With DFT-r2SCAN, we obtain for Rh₄Pt₃SrO₁₂ (Im-3) a V/N of 11.0 Å3/atom.
With DFT-r2SCAN, we obtain for AlPtScLi (F-43m) an absorption cross section per unit volume of a small sphere in water from 400 to 700 nm of 8.8 μm²/μm³ and an absorption cross section per unit volume of a small sphere in water from 700 to 1350 nm of 12 μm²/μm³.
With DFT-r2SCAN, we obtain for Ni₂Ca₃Si₇ (Cmmm) a theoretical energy band gap of 0.00 eV.
With DFT-r2SCAN, we obtain for CrNiP2 (Pmc21) a d ln μ/d ln V of the magnetic moment μ of 2.70 and an inverse volume compressibility of 140 GPa.
Calculations on ZnNi₂O₅ (Pmmn) with DFT-HSE06 yield a theoretical energy band gap of 0.00 eV.
With DFT-r2SCAN, we obtain for Pd5CdP (P4/mmm) (remark: metallic, and in good metals electrons carry most of the heat) a Wiedemann–Franz electronic thermal conductivity at 300 K of 71 W/(m K), a bulk-to-shear modulus ratio of 3.05, a P-wave velocity V_P of 4.77 km/s, a shear sound velocity of 2.28 km/s, an average sound velocity of 2.56 km/s, a θ_D of 306 K and a minimal lattice thermal conductivity (k_min) of 0.84 W/(m K).
Calculations on Cu₃PtSr₄ (Pmm2) with DFT-r2SCAN yield a nearest-neighbour Cu–Cu distance of 2.48 angstrom, a distance between the nearest platinum and copper atoms of 2.59 angstrom, a distance between the nearest strontium and copper atoms of 3.11 angstrom and a distance between the nearest strontium and platinum atoms of 3.14 angstrom.
Calculations on TaSnS₄ (C2/m) with r²SCAN+rVV10 yield a shear modulus G of 25.1 GPa, a Young's modulus (Y) of 61.3 GPa, a Poisson's coefficient ν of 0.22, a D_calc of 5.38 g cm⁻³, an inverse volume compressibility of 28.8 GPa and a universal anisotropy of 3.9.